{"formula": "monoclinic zirconium dioxide", "sg": "P2₁/c", "case": "Au_Zr defect, charge 0, spin 1/2, about C1 symmetry, nucleus: Zr with 7 O at 2.08 to 2.18 Å, 2.08 Å from the atom with the most spin", "xc": "DD-PBE0 on HSE06 geometries", "remark": "this charge is never the stable one", "CQ(⁹¹Zr) [MHz]": -41.3, "net unpaired spin inside the atomic Voronoi polyhedron [electrons]": -0.018}